InGePS (No. 186); r2SCAN+rVV10; bulk modulus 34 GPa
Sr₂LaTa₃O₁₁ (111) (No. 201); r²SCAN; surface energy 1.10 J/m²
Bi₂Ti₂O₇ (No. 144); r2SCAN with spin-orbit coupling; band gap with spin-orbit coupling in r2SCAN 2.88 eV [lab value: Bi2Ti2O7 (Fd-3m): band gap 3.0 eV]
TiSi₃₁C₃₂ (No. 215); HSE06; calculated band gap 2.33 eV
Sc₂Si₂O₇ (102) (No. 96); r2SCAN+rVV10 (remark: perhaps lowered by a distortion); surface energy 1.64 J/m²
CdZnSb₃As (No. 76), temperature: 600, bands: hse06, carriers: electrons, doping: 19; r2SCAN's bands fitted to HSE06's (with spin-orbit coupling); band gap of the bands used, in HSE06 with spin-orbit coupling 0.92 eV
BeGaBO₄ (No. 82), temperature: 300, mass of: Ga, mass: 12.0; Boltzmann equation in r2SCAN, with Ga's mass set to 12; share of the lattice thermal conductivity that is tunnelling between modes at 300 K by the Boltzmann equation in r2SCAN, with one element's mass changed 0.18 %; share of the heat-carrying phonons' scattering that is by four-phonon collisions at 300 K by the Boltzmann equation in r2SCAN, with one element's mass changed 1.8 %; free path beyond which half of the heat is carried at 300 K by the Boltzmann equation in r2SCAN, with one element's mass changed 134.9 nm; lattice thermal conductivity along a at 300 K by the Boltzmann equation in r2SCAN, with one element's mass changed 83.70 W/(m K); lattice thermal conductivity along b at 300 K by the Boltzmann equation in r2SCAN, with one element's mass changed 83.70 W/(m K); lattice thermal conductivity along c at 300 K by the Boltzmann equation in r2SCAN, with one element's mass changed 81.86 W/(m K)
gamma-SmB₃O₆; r²SCAN; bulk modulus 157 GPa
Ba₅PrCoHf₅O₁₈ (No. 146); r2SCAN+rVV10; density 8.00 g/cm³; energy above competing phases 68 meV/atom
Föppl-structure Li₂O₂ (0001); r2SCAN+rVV10; surface energy 1.12 J/m²
NaPt3O6 (Cmmm); r²SCAN; bulk modulus 188 GPa
ordered In₀.₅Al₀.₅Sb (No. 33); r2SCAN+rVV10; static permittivity 13.2
K3NaSn4O6 (R3), wavelength: 580, thickness: 600, diameter: 10, bias: 0.5, gap: HSE06, bands: semilocal; HSE06, with r2SCAN's spin-orbit correction; calculated band gap in the photodiode 1.50 eV
Ruddlesden-Popper Sr₃Mn₂O₇, double counting: following, kelvin: 600; r2SCAN+DMFT at 600 K, paramagnetic; paramagnet's gap by DMFT 1.9 eV; paramagnet's largest lasting local moment along one axis by DMFT 2.89 μB; largest instantaneous local moment along one axis by DMFT 3.09 μB
layered perovskite Sr₂IrO₄; r²SCAN; least plasma energy over polarisations 0.19 eV; ratio of the second-greatest to the greatest of the three principal plasma energies 1; share of sunlight that a flat surface absorbs 74 %; transmittance of daylight through a film 10 nm thick 70 %; plasmonic quality −ε1/ε2 at 633 nm 0.00; reflectance at 633 nm 18 %
K₇CN₂ (No. 164); r²SCAN; energy of formation -0.26 eV per atom
CaSnN2 (R-3m), carriers: electrons; PBEsol, with HSE06's band energies; electron mobility from full matrix elements, along the best axis 1000 cm²/(V s); electron mobility in the basal plane, where the crystal is tetragonal, trigonal or hexagonal 1000 cm²/(V s); electron mobility along c 770 cm²/(V s); weighted electron mobility, the mobility times the density-of-states mass to the power 3/2 88 cm²/(V s); momentum relaxation time of electrons 110 fs; size of the Seebeck coefficient with 10¹⁸ electrons per cm³, by that model 250 μV/K
Pd₂P₃S (No. 60); HSE06; calculated least direct gap 1.49 eV
Rb₄La₂BiSbF₁₆ (No. 1); r²SCAN; electronic permittivity by r2SCAN 2.48
BeSi₂O₅ (No. 13); r²SCAN; calculated band gap 6.42 eV
CrVON (101) (No. 25); r²SCAN; surface energy 1.33 J/m²
Ca₂OBr₂ (No. 14); r²SCAN; electrons' distance to the next band at their edge 0.76 eV; holes' least distance to the next band, among the states near their edge 0.00 eV; hole mass in the lightest direction 4.66 mₑ; hole mass in the heaviest direction 17.39 mₑ; distance from the holes' edge to the other spin's 0.00 eV; holes' distance to the next band at their edge 0.09 eV
ordered ZnTe₀.₈Se₀.₂ (No. 156); r2SCAN with independent particles and HSE06's gap; spread of the onset of absorption between polarisations 0.80 eV; electronic permittivity by independent particles 7.09; limiting solar efficiency of a film 500 nm thick 17.1 %; absorption coefficient at 589 nm 1.14 per μm
MgCdS2 (P-4m2); r²SCAN; bulk modulus 60 GPa